Calculated properties

We ran PBE on the B3Ir2(100) surface (space group C2/m) (20.9 Å thin film) and found that its mean distance to the nearest neighbour is 1.988 Å, its distance between the film's outermost nuclei is 19.49 Å and its shortest distance between two atoms is 1.732 Å. When the (010) surface of AlBN2 (space group Pmc21) (5.0 Å film) is calculated with r2SCAN, the mean distance to the nearest neighbour is 1.575 Å, the distance between the film's outermost nuclei is 3.474 Å and the shortest distance between two atoms is 1.451 Å.